First-principles data

When an extra Mg atom in amorphous SiO2 with one OH group to six Si (Fermi level at mid-gap) is calculated with DD-PBE0 on r²SCAN geometries (remark: not checked against measurements; the glass is a bond-switching model), the most stable charge state is 2 e.
When an O atom (bonded to 2 In and 2 Zn; 3.36 Å from the defect) at an O vacancy (charge +2; the missing O was bonded to 2 In and 2 Zn; nearest metals Zn at 2.3 Å, In at 2.6 Å, Zn at 2.8 Å, In at 2.8 Å and Ga at 3.1 Å) in amorphous In-Ga-Zn-O (In:Ga:Zn = 5:1:3) is calculated with LAK on r²SCAN geometries (remark: such values missed their lab check; a learned potential made the glass; includes a lasting rearrangement of the glass), the NQCC C_Q for ¹⁷O is 2.56 MHz.